DFT results

compound; symmetry; method; NN Mo–O separation [angstrom]; NN La–O separation [angstrom]
La7Mo7O30; R-3, #148; r2SCAN+U; 1.78; 2.45